Computed values

low-density amorphous InGaZnO4 (5.24 g/cm³), O atom (bonded to 1 In, 1 Ga and 2 Zn at 1.90 to 2.33 Å), defect-free, quenched sample 2
functional: r2SCAN with semicore states
remark: such values missed their lab check; a learned potential made the glass
¹⁷O NMR quadrupolar coupling parameter C_Q: 1.60 MHz

α-quartz SiO2 in P3221, C on O's site next to interstitial Cu, charge -1, atom: C with 3 Si at 1.75 Å, part of the defect
functional: HSE06 ΔSCF on r2SCAN geometries
remark: such values missed their lab check
C 1s core-level binding energy shift relative to substitutional C on the Si site in charge state 0: -11.55 eV